First-principles data

[r2SCAN+U shifted to the HSE06 gap] monoclinic Li5Mn2CrO8 (No. 12): refractive index at long wavelengths = 2.17, electronic permittivity = 4.73, refractive index at 589 nm = 2.27, birefringence at long wavelengths = 0.216, birefringence at 589 nm = 0.260, onset of direct absorption at 1 per μm = 3.12 eV